| compound | symmetry | system | theory | remark | result |
|---|---|---|---|---|---|
| gallium(III) phosphide (GaP) | F-43m | interstitial copper at the 30° Shockley partial with an gallium core, Burgers vector 1/6⟨112⟩, line along ⟨110⟩, glide plane (111), core structure: glide set, with its core atoms paired along the line, one defect per 15.4 Å of line | r2SCAN | not checked against measurements; includes the potential of a charged line, which depends on the cell | transition level above the bulk valence band (+1/-1, at the core) 1.38 eV |
| tungsten carbide (WC) | P-6m2 | V_W–F complex, F coordinated by 2 W and 6 C | r2SCAN | - | shortest F-W distance 2.00 Å; shortest F-C distance 2.26 Å; distance of F from the nearest ideal W site (a vacated one) 1.22 Å |
| Cu(110) (clean surface) | - | ordered monolayer of the carboxylic acid C5H10O2 (R-COOH → RCOO* + ½ H2, R = butyl), surface density 3.72 molecules per nm², 1 in each cell | optB88-vdW on rev-vdW-DF2 geometries | not checked against measurements; noisy by about 0.05 eV | work function of the uncoated surface 4.75 eV |
| As-on-Ga substitution close to the Al2O3/In0.5Ga0.5As(001) interface, In0.5Ga0.5As cation-terminated | - | 0.6 Å inside In0.5Ga0.5As from interface 1, the cation-terminated top In0.5Ga0.5As (001) surface capped by Al2O3 | TASK | one site in one model; shallow levels aren't counted | stable charge across the gap of In0.5Ga0.5As 0.00 e |
| amorphous In2O3 | - | O atom (bonded to 3 In; to 4 In without the defect; 3.47 Å from the defect) at interstitial H (charge +1; as a hydroxyl; nearest metals In at 2.6 Å, In at 2.7 Å, In at 3.1 Å, In at 3.3 Å and In at 3.4 Å) | LAK on r²SCAN geometries | such values missed their lab check; a learned potential made the glass; includes a lasting rearrangement of the glass | quadrupole coupling C_Q of ¹⁷O 3.21 MHz |
| ZnMgO2 | Pmc21 | In substituting for Mg (InMg), ordered alloy, chemical potentials referenced to the elemental phases | r²SCAN with HSE06 band edges | not checked against measurements | formation energy with Fermi level in mid gap 2.04 eV; most stable charge with Fermi level in mid gap 1 e |
| B segregated at the Σ9 (221)[1-10] symmetric tilt grain boundary in bcc W | - | most energetically favourable site, 1 impurity atom per 0.90 nm² | r2SCAN | - | shortest B-W distance from the solute 2.27 Å; Bader charge of the B solute -1.03 e; Voronoi volume of the B solute 12.0 Å³ |
| O + Hf(CH3O)4 → OH + Hf(CH3O)3(HCHO) (abstraction, gas phase) | - | - | transition-state theory with Eckart tunneling on PBE0-D3(BJ)//ωB97X-D3(BJ) | not checked against measurements; overstated, as the saddle lies below the reactants | log10 of the rate constant in cm³ molecule⁻¹ s⁻¹ (100 °C, high-pressure limit) -9.3; log10 of the rate constant in cm³ molecule⁻¹ s⁻¹ (200 °C, high-pressure limit) -9.3; log10 of the rate constant in cm³ molecule⁻¹ s⁻¹ (300 °C, high-pressure limit) -9.4; log10 of the rate constant in cm³ molecule⁻¹ s⁻¹ (400 °C, high-pressure limit) -9.5 |
| HfF4(100) | - | reaction Hf(OiPr)* + F* + iPrOH(g) → Hf(OiPr)2* + HF(g) at a top Hf atom (originally bonded to 6 F), 1.52 nm² cell | ωB97M-V//r²SCAN+rVV10 | not checked against measurements; a state may be metastable | reaction energy of the ligand's uptake 0.06 eV |
| Al4Sb3As | P-43m | interstitial Ta atom (Ta(i)), atomically ordered alloy | r²SCAN+rVV10 with HSE06 band edges | a lower state may be missing | highest stable charge 2 e; lowest stable charge 0.00 e |
| wurtzite AlN with 16.7% Ca and 16.7% Zr on the cation sublattice | - | (0001) film, in-plane biaxial strain -2%, a single quasi-random Al32Ca8Zr8N48 configuration, best (lowest) unconstrained path found for reversing P in 48 f.u. | HSE06 on r²SCAN+rVV10 geometries | - | computed band gap (at the transition state) 2.72 eV |
| HZO (HfZrO4) | Pc | pair made of Sc substituting for Hf and an O vacancy (ScHf–VO), polar orthorhombic phase, Hf and Zr in alternate (001) planes, charge +2, spin 1/2, on the O site with 2 Hf and 1 Zr at a mean 2.11 Å, about C1 symmetry, nucleus: O with 2 Zr at 2.17 to 2.27 Å and 1 Sc at 2.24 Å, with the most spin | HSE06 | - | net p spin on the atom (in its PAW sphere) 0.657 electrons |
| aqueous cleavage of the Si-O bond of Si(OH)F2-OH by two HF | - | 3 additional explicit water molecules, 1 M preassociated etchant, alternative associative pathway, not the lowest path found | ωB97M-V/SMD//B3LYP-D4 | this method missed its lab check | Gibbs energy barrier at 25 °C (largest rise from the reactants or any minimum reached first) 39.9 kJ/mol |
| amorphous In-Zn oxide (In:Zn = 1:5) | - | Zn atom (bonded to 4 O at 1.95 to 2.01 Å), defect-free, quenched sample 3 | HSE06 on r²SCAN geometries | such values missed their lab check; a learned potential made the glass | quadrupole coupling C_Q of ⁶⁷Zn 20.1 MHz |
| InAlP2 (P-4m2) with 3.12% of the P sites occupied by Se (6.8×10²⁰ cm⁻³) | - | ordered alloy supercell, periodic charge-neutral doping, pristine r2SCAN lattice constants, SOC not included | r2SCAN | the same calculation in HSE06 missed its lab check | optical effective mass along c (undoped host with as many electrons in rigid bands) 0.335 m_e; optical effective mass perpendicular to c (undoped host with as many electrons in rigid bands) 0.499 m_e |
| dissociation of adsorbed Si3H8 into adsorbed SiH3SiH2SiH2 and H on the Cl-covered, Si-terminated TaSi2(10-12) surface (9.2 Cl nm⁻²) | - | in-plane cell area 1.53 nm² | harmonic transition-state theory on RPBE//rev-vdW-DF2 | the layer has a lower arrangement that the search missed; the surface itself rearranges; the layer rearranges into a higher form than its reference, and a lower one may exist; may include a further rebuilding of the surface; the layer is metastable; getting through the layer probably has a higher barrier | log10 of the reaction probability per collision from the gas (300 °C, if the layer doesn't block it) -26.0 |